According to vdW-DF-cx, monoclinic Ta2CrMn2Co (C2/m, no. 12) has a formation energy of -0.24 eV/atom.